Compound  Symmetry  System  Method  Remark  Result
BeHg4S5  I-4  -  PET-OMAD-S+D3(BJ) (machine-learned potential)  -  C44 29.45 GPa; νH 0.369; longitudinal sound velocity vl (polycrystalline) 3.595 km s⁻¹; transverse sound velocity vt of the polycrystalline aggregate 1.638 km s⁻¹; elastic Debye temperature θD 197.0 K
aluminium arsenate  I-4  +2% biaxial strain parallel to (001)  HSE06  -  calculated min. direct gap 6.446 eV; strain energy 1.063 meV per atom; mean in-plane normal stress in the tension-positive convention 0.694 GPa
Mg3RhGa2  Immm  -  r²SCAN+SOC  -  average volume per atom 17.8 Å³ per atom
B2 RuAl  Pm-3m  +3% shear strain between [001] and [110]  optB88-vdW  -  softest optical mode frequency at q = 0 (negative if unstable) 273.9 cm⁻¹
MnAsSe4  P-1  -  MGGAC  -  net magnetization 0.40 μB/atom
TiMo2Ni9  Fmmm  -  PBEsol  without LO-TO splitting  highest Γ-point phonon frequency 282 cm⁻¹
magnesium metastannate  P21/m  -  HSE06+D3(BJ)  -  average volume per atom 13.3 Å³ per atom
ordered Zr0.25Ti0.75S2  R-3m  -  SevenNet-0 (machine-learned potential)  doubtful: the cell and its end members may not have kept one structure  energy relative to the composition-weighted average of TiS2 and ZrS2 in their Fd-3m forms 10.83 meV per atom
ordered Cd0.4Hg0.2Zn0.4S  R3m  -  GAM  -  average volume per atom 24.6 Å³ per atom
ordered Ta4Al0.5Ga0.5Ge  P422  +1.2% biaxial strain parallel to (001)  r2SCAN  doubtful  strain energy 5.822 meV per atom
dititanium nitride  R-3m  -  WC  -  electronic density of states near the Fermi level (within about 0.2 eV) 0.824 states/eV per atom; Fermi-surface average of vF 2.967 10⁵ m/s
ZrNbMo  I4mm  -  HSE06  -  calculated band gap 0.00 eV
LiAgS  F-43m  -  HSE06  -  calculated min. direct gap 1.044 eV
ordered Sr0.5Ca0.5Te  P4/mmm  -  r2SCAN  -  a-axis lattice constant 4.640 angstrom; cell parameter along the c axis 6.561 angstrom; density ρ 4.501 g cm⁻³; average nearest-neighbour interatomic distance 3.281 angstrom
Y3Au2In  P4/mmm  -  PBEsol  -  ΔHf -0.77 eV atom⁻¹
Nb4InB2P  P-6m2  -  HSE06  -  electronic density of states near the Fermi level (within about 0.2 eV) 0.176 states/eV per atom